First-principles data

## B2 PdMg
MS1 results
electronic DOS in a window of about ±0.4 eV centered on the Fermi energy: 0.374 states/eV per atom

## 4Ha-TaSe₂
r2SCAN+D3(BJ) results
electronic DOS in a window of about ±0.4 eV centered on the Fermi energy: 0.634 states/eV per atom

## orthorhombic LaRh₂P₂ (Fmmm, #69), phosphorus-site arsenic (As_P) (4-fold site), 1-in-12 replacement
r2SCAN+SOC results
electronic DOS in a window of about ±0.4 eV centered on the Fermi energy: 0.397 states/eV per atom

## rhombohedral SrVO₃ (R3̄m, #166)
r2SCAN+D3(BJ) results
remark: doubtful: the cells may be in different spin or electronic states, so their differences needn't come from the stated change
electronic DOS in a window of about ±0.4 eV centered on the Fermi energy: 0.347 states/eV per atom

## tetragonal BaPt₂P₂ (I4/mmm, #139), neutral interstitial phosphorus (Pᵢ), supercell size: 25 atoms
r2SCAN results
electronic DOS in a window of about ±0.4 eV centered on the Fermi energy: 0.340 states/eV per atom

## Pd9NiIn2 (P4/mmm), Fe substituting for Pd (site 3 of 4), 1 in 18
TM results
electronic DOS in a window of about ±0.4 eV centered on the Fermi energy: 0.896 states/eV per atom
largest local spin magnetic moment μ_spin: 3.030 μ_B

## orthorhombic Y₃Au₂Zn₃ (Cmcm, #63)
r2SCAN results
electronic DOS in a window of about ±0.4 eV centered on the Fermi energy: 0.705 states/eV per atom

## In4SbSe3 (I4/mmm), neutral Sb-on-Se antisite (site 2 of 2), 32-atom cell
r2SCAN results
electronic DOS in a window of about ±0.4 eV centered on the Fermi energy: 0.301 states/eV per atom

## triclinic Cu₂C₃S₃ (P1̄, #2), copper-site vanadium (site 1 of 3), 1-in-8 replacement
r2SCAN results
electronic DOS in a window of about ±0.4 eV centered on the Fermi energy: 0.214 states/eV per atom
spin polarization P close to the Fermi level: 19.77 %
total spin magnetic moment of the cell: 1.829 μ_B
largest local spin magnetic moment μ_spin: 2.013 μ_B

## trigonal Pt₂Se₃S (P3̄m1, #164)
r2SCAN+rVV10 results
electronic DOS in a window of about ±0.4 eV centered on the Fermi energy: 0.152 states/eV per atom

## monoclinic Hf₂ZrSnSe₈ (P2/m, #10), neutral selenium vacancy (V_Se) (site 4 of 4), supercell size: 24 atoms
optB88-vdW results
electronic DOS in a window of about ±0.4 eV centered on the Fermi energy: 0.397 states/eV per atom

## hexagonal Ba₂CuZn (P6₃/mmc, #194)
PBEsol results
electronic DOS in a window of about ±0.4 eV centered on the Fermi energy: 0.817 states/eV per atom

## rhombohedral Zr₆GaO (R3̄, #148)
LDA results
electronic DOS in a window of about ±0.4 eV centered on the Fermi energy: 0.916 states/eV per atom

## Hf4Nb3C7 (C2/m)
r2SCAN results
electronic DOS in a window of about ±0.4 eV centered on the Fermi energy: 0.262 states/eV per atom

## rhombohedral Sr₃Ag₂ (R3̄, #148)
LDA results
electronic DOS in a window of about ±0.4 eV centered on the Fermi energy: 0.739 states/eV per atom

## hexagonal ScGaAl (P6̄m2, #187), scandium-site tantalum (Ta_Sc), 1-in-12 replacement
SOGGA results
electronic DOS in a window of about ±0.4 eV centered on the Fermi energy: 0.358 states/eV per atom